According to r2SCAN meta-GGA, RbLi2F3 (space group Immm) has a cell volume per atom of 12.1 Å^3/atom.

At the r2SCAN+SOC level, the (11-20) surface of MgSc2Au4In (space group R-3m) (4.7 Å film) (remark: doubtful: it includes the strain energy of another functional's geometry) shows an E_surf of 1.07 J m⁻².

At the r2SCAN meta-GGA level, a neutral In vacancy defect (site 5 of 5) in In5ScN6 (space group P3m1) (pure-element reservoirs, 36-atom supercell) shows a defect formation enthalpy ΔH_f of 6.57 eV.

According to HSE06 hybrid DFT, the (10-10) facet of OsScGe (space group P-62m) (18.0 Å slab) has a theoretical band gap of 0.00 eV.

According to AM05, a Co atom occupying an Ir lattice site in IrCaSr2 (space group Pnma) (1-in-8 replacement) (remark: doubtful: it includes the strain energy of another functional's geometry) has a substitution energy of 1.65 eV.

At the r2SCAN+D3(BJ) level, Nb3S4 (space group P-3m1) shows a unit-cell parameter a of 3.286 angstrom, a lattice parameter c of 12.67 angstrom, a calculated density of 5.705 g/cm³, a mean NN distance of 2.482 angstrom and a mean interlayer d-spacing of 12.67 angstrom.

At the r2SCAN meta-GGA level, a neutral Ga antisite on the Sc site in Ga5PtSc3 (space group P-62m) (27-atom supercell) shows a mean outward NN displacement Δr around the defect of -0.011 angstrom and a max. displacement of host atoms of 0.139 angstrom.

According to HSEsol, a neutral La self-interstitial in Al2Ga2YLa (space group P-3m1) (24-atom supercell) has a density of states N(E) averaged over approximately E_F ± 0.4 eV of 0.327 states/eV per atom.

According to HISS, the (11-20) facet of GaZr2N (space group R3m) (6.4 Å slab) has a density of states N(E) averaged over approximately E_F ± 0.2 eV of 0.528 states/eV per atom.

According to r2SCAN+D3(BJ), a C atom occupying a N lattice site in HfScN2 (space group P63/mmc) (1-in-16 replacement) has a density of states N(E) averaged over approximately E_F ± 0.4 eV of 0.246 states/eV per atom.

At the HSE06 hybrid DFT level, the (010) facet of Ag2SiTe3 (space group Cc) (6.6 Å slab) shows an E_surf of 0.27 J m⁻².

According to HSE06 hybrid DFT, a sheet of ScSe2 has a unit-cell parameter a of 3.876 angstrom, a unit-cell edge length b of 7.112 angstrom and an out-of-plane distance between the outermost atoms of 3.250 angstrom.

According to BEEF-vdW, a slab cut parallel to the (100) plane of Co5Cr (approx. thickness: 7 Å, orientation: {110} (parent cubic basis)) (remark: doubtful) has an E_vac − E_F of 4.81 eV.

At the DFT (PBEsol) level, a Co atom occupying an Al lattice site in chalcopyrite silver aluminum diselenide (1-in-8 replacement) (remark: doubtful: the moment doesn't fit the electron count, so bands are partly filled on this k-mesh) shows a total spin magnetic moment of the cell of 2.892 μ_B and a largest atomic spin magnetic moment of 1.958 μ_B.

According to r2SCAN meta-GGA, a neutral Ti vacancy (site 2 of 3) in Ti3TaAl8 (space group Amm2) (36-atom cell) has a mean outward NN displacement Δr around the defect of -0.029 angstrom and a max. displacement of host atoms of 0.114 angstrom.

At the r2SCAN meta-GGA level, a Pt atom occupying a Cu lattice site in Cu3Sc3SiGe2 (space group P31m) (1-in-9 replacement) shows a substitution energy of -1.33 eV.